DFT results

Q: What does GGA-PBEsol give for the band of the bend of OH bonded to Si (mixed with the Si-O stretch of OH bonded to Si; the higher in wavenumber of 2 such; one mode per cell) at the reacting site before the step O-HfCl3* + MeNH2 → O-HfCl2(NHMe)* + HCl (earlier: HfCl4 binds at O-H and loses Cl as HCl) on OH-terminated α-cristobalite SiO2(101) with 4.9 single Si-OH groups per nm² (simulation cell of 1.6 nm²) (remark: such values missed their lab check in r2SCAN+rVV10)?
A: The vibrational frequency in the harmonic approximation is 906 1/cm.